First-principles data

Formula  Case  Functional  Remark  Bulk-to-segregation-site energy difference for the solute, substitutional in bulk MoSi2 as reference (negative = exothermic segregation) [eV]
Ti_Mo substitutional defect at the (114) symmetric [1-10]-tilt grain boundary in C11b MoSi2  substituting on the most open Mo site, one solute atom per 0.81 nm²  DFT-r2SCAN  not checked against measurements  -0.36